DFT results

RPBE gives barium rhodium boride (BaRh2B2) (space group I4/mmm, No. 139) an average DOS within approximately ±0.2 eV of the Fermi level of 0.242 states/eV per atom.